Computed values

At the HSE06 hybrid DFT level, a film with its surfaces parallel to the (010) planes of La2OS2 (thickness ≈ 8 Å, indices referred to the ordered cell, Se substituted for the outermost S) shows a calculated smallest direct gap of 2.520 eV.
At the DFT-LDA level, the (0 1 0) surface plane of NiSc2As in Amm2 (9.1 Å thick) shows a density of states within about 0.2 eV of the Fermi level of 1.015 states/eV per atom.
According to DFT (PBEsol), the (100) surface of Y2NBi in P4/nmm (4.5 Å film) has a calculated band gap of 0.83 eV.
According to r2SCAN meta-GGA, a neutral Fe-on-La antisite defect in FeLa2NaO6 in R-3 (relative to the pure elements, supercell of 30 atoms) has a defect formation energy of 6.85 eV.
At the vdW-DF level, the (1 0 0) surface plane of layered perovskite VSr2O4 (9.4 Å thick) (remark: doubtful: it includes the strain energy of another functional's geometry) shows a surface energy of 1.19 J/m².
According to DFT-LDA, the (1 0 0) surface plane of Ag2Ca3F8 in P2/m (20.0 Å thick) (remark: doubtful: it includes the strain energy of another functional's geometry) has a surface energy of 0.34 J/m².
According to PET-OMAD-S (machine-learned potential), Ag2SbAsSe2 in Pmn21 has an energy of formation of -0.03 eV per atom.
According to r2SCAN meta-GGA, Sb incorporated on the Te sublattice (site 4 of 4) in Zn5Cd3S4Te4 in P3m1 (1 out of 12) has a lattice constant a of 4.155 Å, a lattice constant c of 27.92 Å, a mean distance from the doped site to its 4 nearest neighbours of 2.676 Å and a change in volume per atom of -0.344 %.